Calculated properties

Q: What does RPBE//rev-vdW-DF2 give for SiHCl2 adsorbed on Si-terminated tetragonal MoSi2(112) precovered with 8.1 Cl per nm² (1.24 nm² cell) (remark: the same calculation in rev-vdW-DF2 missed its lab check on clean surfaces; the surface itself rearranges; the layer rearranges into a lower form than its reference; the layer has a lower arrangement that the search missed; may include a further rebuilding of the surface)?
A: The formation energy (against HCl(g), SiH4(g) and H2(g)) is 0.58 eV.

Task: estimate the rev-vdW-DF2 result for SiH3 on CoSi(100) (Co/Si termination) precovered by N,N′-diisopropylacetamidinate at 1.3 per nm² (1.56 nm² cell, iPr-amd: N,N'-diisopropylacetamidinate) (remark: this method missed its lab check on clean surfaces).
Answer: formation energy (against SiH4(g) and H2(g)) -1.36 eV